tetragonal NiRuAl2 intermetallic [#119] | DFT (PBEsol) | average volume per atom 13 Å^3/atom